TiN(111), with a full layer of NH in the places of the next N, MoF6 adsorbed, 0.93 nm² cell by RPBE//r2SCAN+rVV10 (remark: not checked against measurements; crowded by its periodic images; the adsorbed molecule is an ion) → molecular adsorption energy (negative if bound) -1.12 eV
clean ruthenium (101̄0) surface, bis(ethylcyclopentadienyl)ruthenium adsorbed on a full inhibitor layer of aniline (bound by aniline → C6H6N* + ½ H2; 3.3 per nm²), less one molecule per cell,, 0.92 nm² of surface per supercell by r2SCAN+rVV10 (remark: not checked against measurements; crowded by its periodic images; r2SCAN+rVV10's magnetism here may be an artefact) → molecular adsorption energy (negative if bound) -1.37 eV
clean tungsten (110) surface, tetrakis(dimethylamido)hafnium adsorbed on a full inhibitor layer of pinacolborane (bound by HBpin → BC6H12O2* + ½ H2; 2.7 per nm²), less one molecule per cell,, 1.48 nm² of surface per supercell by r2SCAN+rVV10 (remark: not checked against measurements) → molecular adsorption energy (negative if bound) -1.17 eV
clean copper (111) surface, HfCl4 adsorbed on a full inhibitor layer of thiophene (bound by thiophene → C4H3S* + ½ H2; 4.7 per nm²), 1.48 nm² of surface per supercell by rev-vdW-DF2//r2SCAN+rVV10 (remark: not checked against measurements) → molecular adsorption energy (negative if bound) -0.34 eV
amorphous HfO₂ with 6.7 OH/nm², tris(cyclopentadienyl)lanthanum adsorbed on a full inhibitor layer of butanethiol (bound by BuSH + OH* → C4H9S* + H2O; 3.3 per nm²), 1.19 nm² of surface per supercell by optB88-vdW//r2SCAN+rVV10 (remark: not checked against measurements; includes a rearrangement of the surface; one patch of a glass that a learned potential made) → molecular adsorption energy (negative if bound) -1.36 eV
amorphous MoO3 with 4.1 OH per nm² (a model of molybdenum's native oxide), MoCl5 adsorbed on a full inhibitor layer of (dimethylamino)trimethylsilane (bound by SiMe3(NMe2) + H* → SiC3H9* + C2H7N; 2.7 per nm²), less one molecule per cell,, 1.46 nm² cell by rev-vdW-DF2//r2SCAN+rVV10 (remark: not checked against measurements; one patch of a glass that a learned potential made) → molecular adsorption energy (negative if bound) -1.03 eV
methylated amorphous SiO2 (a model of SiOCH), with 2.8 Si-CH3 and 1.4 OH per nm², TiI4 adsorbed on a full inhibitor layer of (dimethylamino)trimethylsilane (bound by SiMe3(NMe2) + H* → SiC3H9* + C2H7N; 0.7 per nm²), 1.45 nm² cell by r2SCAN+rVV10 (remark: not checked against measurements; one patch of a glass that a learned potential made; the slab may have a lower form) → molecular adsorption energy (negative if bound) -0.60 eV